Calculated properties

According to r2SCAN+rVV10, the B<sub>2</sub>AsP(1 0 0) surface [No. 122] has an ionization energy of 5.28 eV.
According to DFT-r2SCAN, the ZnAlSbTe(11-20) surface [No. 160] has an ionization energy of 5.23 eV.
At the DFT-r2SCAN level, the Zn<sub>2</sub>NCl(1 0 0) surface [No. 33] shows an ionization energy of 5.85 eV.
At the DFT-r2SCAN level, the (01-12) surface of Ra3Lu4O9 [R-3m] shows an ionization energy of 3.93 eV.
At the DFT-r2SCAN level, the (1 1 0) surface of CuBC<sub>4</sub>N<sub>4</sub> (copper(I) tetracyanoborate) [No. 215] shows an ionization energy of 7.28 eV.
At the DFT-r2SCAN level, the SrCa<sub>2</sub>O<sub>3</sub>(0 0 1) surface [No. 71] shows an ionization energy of 4.02 eV.
At the DFT-r2SCAN level, the InB<sub>3</sub>O<sub>6</sub>(0 1 1) surface [No. 72] shows an ionization energy of 8.41 eV.
According to r2SCAN+rVV10, the (110) surface of chalcopyrite CdSiAs2 [I-42d] has an ionization energy of 5.45 eV.